Relaxed structures from a DFT study of the ligand transfer O* + PF5 → O-PF4* + F*, which hands F to a top Mo atom (originally bonded to 6 O) on bare α-MoO3(010)

They can include metastable forms and reference structures, such as a clean host or a free molecule. Learned potentials proposed many of the starting structures, and made any amorphous part.

A slab (F5Mo18O54P), relaxed in r2SCAN+rVV10 with the first 27 atoms held:
78
Lattice="11.0355 0 0 0 11.7096 0 0 0 22.5" pbc="T T F"
O 2.753 3.767 6
O 6.432 3.767 6
O 10.111 3.767 6
O 2.753 7.671 6
O 6.432 7.671 6
O 10.111 7.671 6
O 2.753 11.574 6
O 6.432 11.574 6
O 10.111 11.574 6
Mo 2.754 3.602 7.657
Mo 6.432 3.602 7.657
Mo 10.111 3.602 7.657
Mo 2.754 7.505 7.657
Mo 6.432 7.505 7.657
Mo 10.111 7.505 7.657
Mo 2.754 11.409 7.657
Mo 6.432 11.409 7.657
Mo 10.111 11.409 7.657
O 2.754 1.868 7.876
O 6.432 1.868 7.876
O 10.111 1.868 7.876
O 2.754 5.771 7.876
O 6.432 5.771 7.876
O 10.111 5.771 7.876
O 2.754 9.674 7.876
O 6.432 9.674 7.876
O 10.111 9.674 7.876
O 0.913 3.891 8.185
O 4.593 3.895 8.18
O 8.273 3.888 8.182
O 0.915 7.799 8.178
O 4.592 7.799 8.18
O 8.271 7.801 8.175
O 0.911 11.703 8.186
O 4.593 11.702 8.172
O 8.274 11.707 8.191
O 2.755 3.89 10.037
O 6.433 3.892 10.039
O 2.754 7.791 10.042
O 6.43 7.791 10.039
O 10.112 7.791 10.035
O 2.758 11.698 10.022
O 6.428 11.696 10.024
O 10.108 3.886 10.073
O 10.11 11.701 10.073
O 0.92 2.016 10.337
O 4.595 2.017 10.303
O 0.912 5.918 10.292
O 4.593 5.919 10.308
O 8.274 5.925 10.261
O 0.915 9.819 10.299
O 4.592 9.821 10.304
O 8.271 9.814 10.286
O 8.262 2.015 10.376
Mo 8.271 8.084 10.549
Mo 0.922 0.279 10.565
Mo 4.593 0.283 10.552
Mo 8.263 0.273 10.567
Mo 0.918 4.187 10.569
Mo 4.593 4.185 10.557
Mo 8.267 4.2 10.568
Mo 0.914 8.086 10.556
Mo 4.592 8.088 10.56
O 0.995 0.099 12.219
O 4.593 0.134 12.211
O 8.202 0.052 12.218
O 4.592 4.034 12.217
O 0.96 4.074 12.23
O 8.23 4.134 12.231
O 0.91 7.939 12.216
O 4.594 7.944 12.219
O 8.273 7.937 12.21
F 10.024 2.039 12.966
F 8.231 2.148 14.265
F 10.228 0.397 14.436
P 9.717 1.846 14.524
F 10.693 2.995 14.838
F 9.424 1.66 16.064

A slab (F5Mo18O54P), relaxed in r2SCAN+rVV10 with the first 27 atoms held:
78
Lattice="11.0355 0 0 0 11.7096 0 0 0 22.5" pbc="T T F"
O 2.753 3.767 6
O 6.432 3.767 6
O 10.111 3.767 6
O 2.753 7.671 6
O 6.432 7.671 6
O 10.111 7.671 6
O 2.753 11.574 6
O 6.432 11.574 6
O 10.111 11.574 6
Mo 2.754 3.602 7.657
Mo 6.432 3.602 7.657
Mo 10.111 3.602 7.657
Mo 2.754 7.505 7.657
Mo 6.432 7.505 7.657
Mo 10.111 7.505 7.657
Mo 2.754 11.409 7.657
Mo 6.432 11.409 7.657
Mo 10.111 11.409 7.657
O 2.754 1.868 7.876
O 6.432 1.868 7.876
O 10.111 1.868 7.876
O 2.754 5.771 7.876
O 6.432 5.771 7.876
O 10.111 5.771 7.876
O 2.754 9.674 7.876
O 6.432 9.674 7.876
O 10.111 9.674 7.876
O 0.916 3.889 8.184
O 4.592 3.889 8.184
O 8.271 3.896 8.179
O 0.914 7.8 8.175
O 4.593 7.8 8.175
O 8.271 7.799 8.179
O 0.915 11.705 8.186
O 4.592 11.705 8.186
O 8.271 11.701 8.177
O 6.431 3.89 10.044
O 10.111 3.891 10.045
O 2.754 7.79 10.036
O 6.434 7.791 10.041
O 10.109 7.791 10.041
O 2.754 11.702 10.048
O 6.433 11.698 10.037
O 10.11 11.697 10.037
O 2.754 3.888 10.07
O 8.271 2.015 10.309
O 0.915 5.923 10.274
O 4.592 5.923 10.274
O 8.272 5.917 10.31
O 0.915 9.816 10.289
O 4.592 9.816 10.289
O 8.272 9.822 10.307
O 0.911 2.016 10.364
O 4.596 2.016 10.364
Mo 0.912 0.274 10.564
Mo 4.596 0.274 10.564
Mo 8.271 0.281 10.56
Mo 0.91 4.196 10.57
Mo 4.597 4.196 10.569
Mo 8.271 4.183 10.564
Mo 0.914 8.085 10.553
Mo 4.593 8.085 10.553
Mo 8.271 8.088 10.561
O 0.899 0.067 12.217
O 4.608 0.067 12.217
O 8.271 0.135 12.219
O 8.271 4.037 12.223
O 0.886 4.111 12.233
O 4.621 4.111 12.233
O 0.918 7.94 12.213
O 4.589 7.94 12.213
O 8.271 7.941 12.22
F 2.753 2.102 12.899
F 1.176 2.078 14.445
F 4.335 2.079 14.44
P 2.756 2.079 14.452
F 2.757 0.731 15.2
F 2.757 3.406 15.235

A slab (F5Mo18O54P), relaxed in r2SCAN+rVV10 with the first 27 atoms held:
78
Lattice="11.0355 0 0 0 11.7096 0 0 0 22.5" pbc="T T F"
O 2.753 3.767 6
O 6.432 3.767 6
O 10.111 3.767 6
O 2.753 7.671 6
O 6.432 7.671 6
O 10.111 7.671 6
O 2.753 11.574 6
O 6.432 11.574 6
O 10.111 11.574 6
Mo 2.754 3.602 7.657
Mo 6.432 3.602 7.657
Mo 10.111 3.602 7.657
Mo 2.754 7.505 7.657
Mo 6.432 7.505 7.657
Mo 10.111 7.505 7.657
Mo 2.754 11.409 7.657
Mo 6.432 11.409 7.657
Mo 10.111 11.409 7.657
O 2.754 1.868 7.876
O 6.432 1.868 7.876
O 10.111 1.868 7.876
O 2.754 5.771 7.876
O 6.432 5.771 7.876
O 10.111 5.771 7.876
O 2.754 9.674 7.876
O 6.432 9.674 7.876
O 10.111 9.674 7.876
O 0.914 3.897 8.174
O 4.593 3.896 8.18
O 8.271 3.896 8.178
O 0.915 7.805 8.185
O 4.592 7.799 8.18
O 8.271 7.799 8.178
O 0.916 11.695 8.196
O 4.59 11.699 8.18
O 8.273 11.701 8.177
O 2.756 3.886 10.032
O 6.433 3.887 10.04
O 10.107 3.887 10.033
O 2.753 7.797 10.045
O 6.431 7.796 10.044
O 10.109 7.795 10.036
O 6.435 11.696 10.036
O 10.115 11.696 10.04
O 2.748 11.696 10.069
O 0.913 2.018 10.251
O 4.591 2.011 10.298
O 8.273 2.011 10.308
O 0.914 5.91 10.274
O 4.592 5.918 10.31
O 8.271 5.92 10.309
O 4.592 9.826 10.32
O 8.273 9.825 10.304
O 0.91 9.824 10.397
Mo 0.915 4.183 10.542
Mo 0.912 0.297 10.551
Mo 4.601 0.28 10.57
Mo 8.271 0.278 10.562
Mo 4.593 4.183 10.556
Mo 8.272 4.186 10.559
Mo 0.913 8.077 10.568
Mo 4.591 8.09 10.568
Mo 8.272 8.09 10.561
O 8.272 0.133 12.221
O 0.885 0.232 12.227
O 4.651 0.154 12.227
O 0.916 4.033 12.201
O 4.589 4.029 12.214
O 8.275 4.036 12.218
O 0.9 7.829 12.212
O 4.599 7.935 12.225
O 8.275 7.946 12.22
F 2.459 9.996 13.313
F 0.369 9.931 13.951
F 2.653 0.213 14.316
P 1.617 10.754 14.424
F 0.626 0.054 15.104
F 2.093 9.98 15.653

A slab (F5Mo18O54P), relaxed in r2SCAN+rVV10 with the first 27 atoms held:
78
Lattice="11.0355 0 0 0 11.7096 0 0 0 22.5" pbc="T T F"
O 2.753 3.767 6
O 6.432 3.767 6
O 10.111 3.767 6
O 2.753 7.671 6
O 6.432 7.671 6
O 10.111 7.671 6
O 2.753 11.574 6
O 6.432 11.574 6
O 10.111 11.574 6
Mo 2.754 3.602 7.657
Mo 6.432 3.602 7.657
Mo 10.111 3.602 7.657
Mo 2.754 7.505 7.657
Mo 6.432 7.505 7.657
Mo 10.111 7.505 7.657
Mo 2.754 11.409 7.657
Mo 6.432 11.409 7.657
Mo 10.111 11.409 7.657
O 2.754 1.868 7.876
O 6.432 1.868 7.876
O 10.111 1.868 7.876
O 2.754 5.771 7.876
O 6.432 5.771 7.876
O 10.111 5.771 7.876
O 2.754 9.674 7.876
O 6.432 9.674 7.876
O 10.111 9.674 7.876
O 0.91 3.894 8.182
O 4.589 3.898 8.175
O 8.27 3.905 8.191
O 0.911 7.795 8.182
O 4.593 7.795 8.179
O 8.271 7.802 8.194
O 0.916 11.703 8.159
O 4.6 11.704 8.159
O 8.277 11.702 8.247
O 10.128 11.645 9.945
O 2.769 0 9.988
O 6.427 3.915 10.009
O 10.086 3.854 10.024
O 2.745 7.775 10.047
O 6.44 7.818 10.033
O 10.096 7.819 10.045
O 6.444 11.7 9.986
O 8.137 1.931 10.14
O 2.739 3.897 10.054
O 0.898 2.006 10.315
O 4.6 2.037 10.299
O 0.871 5.906 10.306
O 4.591 5.919 10.305
O 0.92 9.818 10.308
O 4.573 9.814 10.285
O 8.277 5.941 10.369
O 8.277 9.889 10.38
Mo 4.665 0.292 10.522
Mo 8.26 4.208 10.512
Mo 0.977 0.272 10.561
Mo 8.394 0.314 10.623
Mo 0.898 4.172 10.562
Mo 4.586 4.181 10.559
Mo 0.912 8.085 10.563
Mo 4.59 8.088 10.557
Mo 8.267 8.134 10.561
F 9.551 0.989 11.97
O 1.084 0.1 12.21
O 4.619 0.117 12.176
O 8.246 3.92 12.155
O 0.888 4.035 12.22
O 4.61 4.043 12.218
O 0.911 7.936 12.221
O 8.243 7.927 12.209
O 4.607 7.957 12.218
O 7.423 11.707 12.257
F 9.069 10.38 13.132
P 7.85 11.261 13.719
F 6.674 0.421 14.326
F 7.209 9.972 14.276
F 8.861 0.291 14.619

A slab (F5Mo18O54P), relaxed in r2SCAN+rVV10 with the first 27 atoms held:
78
Lattice="11.0355 0 0 0 11.7096 0 0 0 22.5" pbc="T T F"
O 2.753 3.767 6
O 6.432 3.767 6
O 10.111 3.767 6
O 2.753 7.671 6
O 6.432 7.671 6
O 10.111 7.671 6
O 2.753 11.574 6
O 6.432 11.574 6
O 10.111 11.574 6
Mo 2.754 3.602 7.657
Mo 6.432 3.602 7.657
Mo 10.111 3.602 7.657
Mo 2.754 7.505 7.657
Mo 6.432 7.505 7.657
Mo 10.111 7.505 7.657
Mo 2.754 11.409 7.657
Mo 6.432 11.409 7.657
Mo 10.111 11.409 7.657
O 2.754 1.868 7.876
O 6.432 1.868 7.876
O 10.111 1.868 7.876
O 2.754 5.771 7.876
O 6.432 5.771 7.876
O 10.111 5.771 7.876
O 2.754 9.674 7.876
O 6.432 9.674 7.876
O 10.111 9.674 7.876
O 0.912 3.891 8.184
O 4.593 3.895 8.18
O 8.273 3.887 8.183
O 0.915 7.799 8.178
O 4.593 7.799 8.18
O 8.271 7.801 8.174
O 0.911 11.703 8.186
O 4.593 11.702 8.174
O 8.274 11.707 8.191
O 2.755 3.89 10.039
O 6.433 3.892 10.043
O 2.754 7.791 10.043
O 6.429 7.79 10.04
O 10.113 7.791 10.037
O 2.758 11.697 10.025
O 6.429 11.696 10.025
O 10.108 3.886 10.078
O 10.109 11.701 10.073
O 0.919 2.016 10.34
O 4.594 2.016 10.305
O 0.912 5.917 10.295
O 4.592 5.919 10.311
O 8.274 5.924 10.26
O 0.915 9.819 10.3
O 4.592 9.821 10.304
O 8.271 9.812 10.285
O 8.261 2.015 10.384
Mo 0.922 0.278 10.566
Mo 4.593 0.282 10.553
Mo 8.264 0.272 10.569
Mo 0.919 4.186 10.574
Mo 4.593 4.184 10.561
Mo 8.268 4.2 10.572
Mo 0.914 8.085 10.557
Mo 4.593 8.088 10.561
Mo 8.272 8.082 10.55
O 8.207 0.043 12.219
O 0.989 0.097 12.22
O 4.594 0.132 12.213
O 4.591 4.035 12.221
O 0.963 4.075 12.235
O 8.23 4.14 12.236
O 0.91 7.94 12.217
O 4.594 7.944 12.221
O 8.274 7.937 12.211
F 10.015 2.047 12.962
F 8.201 2.128 14.235
F 10.254 0.452 14.477
P 9.692 1.884 14.521
F 10.622 3.075 14.817
F 9.385 1.728 16.061

A slab (F5Mo18O54P), relaxed in r2SCAN+rVV10 with the first 27 atoms held:
78
Lattice="11.0355 0 0 0 11.7096 0 0 0 22.5" pbc="T T F"
O 2.753 3.767 6
O 6.432 3.767 6
O 10.111 3.767 6
O 2.753 7.671 6
O 6.432 7.671 6
O 10.111 7.671 6
O 2.753 11.574 6
O 6.432 11.574 6
O 10.111 11.574 6
Mo 2.754 3.602 7.657
Mo 6.432 3.602 7.657
Mo 10.111 3.602 7.657
Mo 2.754 7.505 7.657
Mo 6.432 7.505 7.657
Mo 10.111 7.505 7.657
Mo 2.754 11.409 7.657
Mo 6.432 11.409 7.657
Mo 10.111 11.409 7.657
O 2.754 1.868 7.876
O 6.432 1.868 7.876
O 10.111 1.868 7.876
O 2.754 5.771 7.876
O 6.432 5.771 7.876
O 10.111 5.771 7.876
O 2.754 9.674 7.876
O 6.432 9.674 7.876
O 10.111 9.674 7.876
O 0.914 3.897 8.175
O 4.593 3.897 8.176
O 8.271 3.896 8.179
O 0.915 7.802 8.186
O 4.592 7.802 8.186
O 8.271 7.798 8.178
O 0.916 11.696 8.183
O 4.591 11.696 8.185
O 8.271 11.7 8.18
O 2.754 3.887 10.036
O 6.434 3.888 10.041
O 10.109 3.888 10.041
O 2.754 7.798 10.049
O 6.433 7.794 10.037
O 10.11 7.794 10.037
O 6.431 11.696 10.045
O 10.111 11.696 10.045
O 2.753 11.694 10.076
O 0.915 2.019 10.275
O 4.592 2.019 10.275
O 8.271 2.014 10.31
O 0.915 5.912 10.288
O 4.593 5.912 10.29
O 8.272 5.919 10.308
O 8.271 9.822 10.309
O 0.911 9.822 10.366
O 4.596 9.822 10.364
Mo 0.91 0.292 10.572
Mo 4.597 0.292 10.571
Mo 8.271 0.28 10.565
Mo 0.914 4.181 10.553
Mo 4.593 4.181 10.553
Mo 8.271 4.185 10.561
Mo 0.912 8.08 10.565
Mo 4.596 8.08 10.565
Mo 8.271 8.088 10.56
O 8.271 0.136 12.224
O 0.884 0.21 12.235
O 4.623 0.208 12.235
O 0.918 4.036 12.213
O 4.589 4.036 12.213
O 8.271 4.038 12.22
O 0.899 7.872 12.218
O 4.608 7.873 12.218
O 8.271 7.94 12.219
F 2.75 9.909 12.9
F 1.167 9.887 14.441
F 4.326 9.886 14.447
P 2.747 9.887 14.453
F 2.745 8.54 15.202
F 2.745 11.215 15.236

A slab (F5Mo18O54P), relaxed in r2SCAN+rVV10 with the first 27 atoms held:
78
Lattice="11.0355 0 0 0 11.7096 0 0 0 22.5" pbc="T T F"
O 2.753 3.767 6
O 6.432 3.767 6
O 10.111 3.767 6
O 2.753 7.671 6
O 6.432 7.671 6
O 10.111 7.671 6
O 2.753 11.574 6
O 6.432 11.574 6
O 10.111 11.574 6
Mo 2.754 3.602 7.657
Mo 6.432 3.602 7.657
Mo 10.111 3.602 7.657
Mo 2.754 7.505 7.657
Mo 6.432 7.505 7.657
Mo 10.111 7.505 7.657
Mo 2.754 11.409 7.657
Mo 6.432 11.409 7.657
Mo 10.111 11.409 7.657
O 2.754 1.868 7.876
O 6.432 1.868 7.876
O 10.111 1.868 7.876
O 2.754 5.771 7.876
O 6.432 5.771 7.876
O 10.111 5.771 7.876
O 2.754 9.674 7.876
O 6.432 9.674 7.876
O 10.111 9.674 7.876
O 4.591 0 8.198
O 0.915 3.893 8.181
O 4.593 3.887 8.182
O 8.271 3.894 8.181
O 0.914 7.799 8.179
O 4.593 7.801 8.172
O 8.272 7.799 8.18
O 0.917 11.701 8.181
O 8.27 11.701 8.175
O 6.429 3.89 10.047
O 10.111 3.886 10.048
O 2.75 7.793 10.04
O 6.436 7.791 10.042
O 10.11 7.792 10.044
O 6.431 11.696 10.031
O 10.107 11.699 10.033
O 2.758 3.888 10.057
O 2.757 11.697 10.062
O 0.917 2.014 10.32
O 8.267 2.014 10.308
O 0.915 5.915 10.31
O 4.592 5.934 10.257
O 8.272 5.917 10.313
O 0.914 9.822 10.307
O 4.594 9.812 10.278
O 8.271 9.823 10.307
O 4.595 2.006 10.39
Mo 0.909 0.279 10.567
Mo 4.598 0.267 10.556
Mo 8.272 0.28 10.559
Mo 0.915 4.182 10.573
Mo 4.594 4.209 10.566
Mo 8.272 4.183 10.566
Mo 0.914 8.087 10.562
Mo 4.593 8.083 10.554
Mo 8.272 8.088 10.563
O 4.627 0.033 12.218
O 0.86 0.123 12.222
O 8.268 0.133 12.218
O 0.904 4.047 12.232
O 8.271 4.036 12.225
O 4.606 4.144 12.226
O 0.916 7.943 12.221
O 4.591 7.946 12.214
O 8.272 7.945 12.222
F 3.039 1.96 13.344
F 5.129 2.014 13.978
F 2.864 0.006 14.3
P 3.883 1.185 14.443
F 4.875 0.178 15.126
F 3.394 1.938 15.679
